First-principles data

With r²SCAN, we obtain for Si3N4 (P6_3/m, hexagonal) (β-Si3N4-type structure, in compression along [0001], other stresses relaxed) a distance between the Si-N neighbours that the load stretches most (at 10% compressive strain) of 1.727 Å.